DFT results

1. bare Ru(0001) surface relative to amorphous SiO2 with 4.1 OH nm⁻², initial uptake of (2,4-dimethylpentadienyl)(ethylcyclopentadienyl)ruthenium after the inhibitor aniline (100 Pa; a full layer wherever it stays), precursor partial pressure 10 Pa: transition-state theory on r2SCAN+rVV10 (no better than guessing on published processes) (remark: this method missed its lab check on sticking probabilities; first steps on ideal surfaces, not a film's selectivity; one patch of a glass that a learned potential made; the limits are for a further step that takes 1 s or no time; the slab has a lower form; this approach missed its lab check on selectivity; uptake on Ru(0001) may be too high; uptake on SiO2 is rough) lower limit of log10 of the uptake rate on Ru(0001) over that on SiO2 (150 °C) 0.0, upper limit of log10 of the uptake rate on Ru(0001) over that on SiO2 (150 °C) 7.8